Computed values

* MgNb2N4 in P41212: r²SCAN total magnetic moment per atom 0.00 μB per atom
* Au2MoS4 in I-4: r2SCAN+rVV10 total magnetic moment per atom 0.00 μB per atom
* Co2Zn3Sb4 in C2/m: r2SCAN+rVV10 average volume per atom 19.3 Å^3/atom
* ordered Hf0.5Zr0.5SnO3 in Pc: r2SCAN+rVV10 average volume per atom 13.8 Å^3/atom